{"compound": "LaOS", "space_group": "Cmce, #64", "system": "p-type transport", "method": "r²SCAN + spin-orbit coupling", "peak τ-scaled power factor σS²/τ at 300 K [×10¹⁰ W/(m K² s)]": 8.9, "peak τ-scaled power factor σS²/τ at 600 K [×10¹⁰ W/(m K² s)]": 18, "peak τ-scaled power factor σS²/τ at 900 K [×10¹⁰ W/(m K² s)]": 25}
{"compound": "RbLi2(BH4)3", "space_group": "P6_222, #180", "system": "electrons as charge carriers", "method": "r²SCAN + spin-orbit coupling", "peak τ-scaled power factor σS²/τ at 300 K [×10¹⁰ W/(m K² s)]": 3.0, "peak τ-scaled power factor σS²/τ at 600 K [×10¹⁰ W/(m K² s)]": 6.8, "peak τ-scaled power factor σS²/τ at 900 K [×10¹⁰ W/(m K² s)]": 9.5}
{"compound": "Ti9SnO20", "space_group": "C2/m, #12", "system": "electrons as charge carriers", "method": "r²SCAN + spin-orbit coupling", "peak τ-scaled power factor σS²/τ at 300 K [×10¹⁰ W/(m K² s)]": 25, "peak τ-scaled power factor σS²/τ at 600 K [×10¹⁰ W/(m K² s)]": 38, "peak τ-scaled power factor σS²/τ at 900 K [×10¹⁰ W/(m K² s)]": 41}
{"compound": "Y3Ag3TiS8", "space_group": "R-3m, #166", "system": "electrons as charge carriers", "method": "HSE06 + spin-orbit coupling", "peak τ-scaled power factor σS²/τ at 300 K [×10¹⁰ W/(m K² s)]": 23, "peak τ-scaled power factor σS²/τ at 600 K [×10¹⁰ W/(m K² s)]": 30, "peak τ-scaled power factor σS²/τ at 900 K [×10¹⁰ W/(m K² s)]": 31}
{"compound": "Sr2NH", "space_group": "R-3m, #166", "system": "p-type transport", "method": "HSE06 + spin-orbit coupling", "remark": "The holes are so heavy that they may hop rather than move in bands, which the calculation assumes", "peak τ-scaled power factor σS²/τ at 300 K [×10¹⁰ W/(m K² s)]": 16, "peak τ-scaled power factor σS²/τ at 600 K [×10¹⁰ W/(m K² s)]": 21, "peak τ-scaled power factor σS²/τ at 900 K [×10¹⁰ W/(m K² s)]": 24}
{"compound": "RhSbSe", "space_group": "P2_13, #198", "system": "electrons as charge carriers", "method": "HSE06 + spin-orbit coupling", "peak τ-scaled power factor σS²/τ at 300 K [×10¹⁰ W/(m K² s)]": 19, "peak τ-scaled power factor σS²/τ at 600 K [×10¹⁰ W/(m K² s)]": 56, "peak τ-scaled power factor σS²/τ at 900 K [×10¹⁰ W/(m K² s)]": 89}
{"compound": "Zn2SnSiAs4", "space_group": "I-42m, #121", "system": "p-type transport", "method": "HSE06 + spin-orbit coupling", "highest power factor normalised by the relaxation time at 300 K with a Seebeck coefficient of magnitude no less than 100 microvolts per K [×10¹⁰ W/(m K² s)]": 6.9, "highest power factor normalised by the relaxation time at 600 K with a Seebeck coefficient of magnitude no less than 100 microvolts per K [×10¹⁰ W/(m K² s)]": 29}
{"compound": "CaLu2O4", "space_group": "Pnma, #62", "system": "electrons as charge carriers", "method": "r²SCAN + spin-orbit coupling", "peak τ-scaled power factor σS²/τ at 300 K [×10¹⁰ W/(m K² s)]": 4.1, "peak τ-scaled power factor σS²/τ at 600 K [×10¹⁰ W/(m K² s)]": 12, "peak τ-scaled power factor σS²/τ at 900 K [×10¹⁰ W/(m K² s)]": 19}
{"compound": "InAlTeO6", "space_group": "P-31c, #163", "system": "electrons as charge carriers", "method": "r²SCAN + spin-orbit coupling", "peak τ-scaled power factor σS²/τ at 300 K [×10¹⁰ W/(m K² s)]": 2.3, "peak τ-scaled power factor σS²/τ at 600 K [×10¹⁰ W/(m K² s)]": 6.2, "peak τ-scaled power factor σS²/τ at 900 K [×10¹⁰ W/(m K² s)]": 11}
{"compound": "In2TeSe4", "space_group": "I4/m, #87", "system": "p-type transport", "method": "HSE06 + spin-orbit coupling", "peak τ-scaled power factor σS²/τ at 300 K [×10¹⁰ W/(m K² s)]": 42, "peak τ-scaled power factor σS²/τ at 600 K [×10¹⁰ W/(m K² s)]": 60, "peak τ-scaled power factor σS²/τ at 900 K [×10¹⁰ W/(m K² s)]": 64}
{"compound": "SrTa2N4", "space_group": "Cmcm, #63", "system": "p-type transport", "method": "r²SCAN + spin-orbit coupling", "remark": "The undoped crystal's own electrons and holes change the coefficient by 10 μV/K or more up to 10¹⁸ per cm³ at 600 K and up to 10¹⁹ at 900 K, and the second set's often at heavier doping and lower temperature too. Those values, of which some even have their sign reversed, hang on the gap, and on giving electrons and holes the same relaxation time. r2SCAN usually makes a gap too narrow. HSE06 gives these bands a gap of 1.15 eV", "peak τ-scaled power factor σS²/τ at 300 K [×10¹⁰ W/(m K² s)]": 21, "peak τ-scaled power factor σS²/τ at 600 K [×10¹⁰ W/(m K² s)]": 43, "peak τ-scaled power factor σS²/τ at 900 K [×10¹⁰ W/(m K² s)]": 54}
{"compound": "Ba2PdF6", "space_group": "Cmce, #64", "system": "p-type transport", "method": "HSE06 + spin-orbit coupling", "remark": "The holes are so heavy that they may hop rather than move in bands, which the calculation assumes", "peak τ-scaled power factor σS²/τ at 300 K [×10¹⁰ W/(m K² s)]": 3.2, "peak τ-scaled power factor σS²/τ at 600 K [×10¹⁰ W/(m K² s)]": 1.8, "peak τ-scaled power factor σS²/τ at 900 K [×10¹⁰ W/(m K² s)]": 1.3}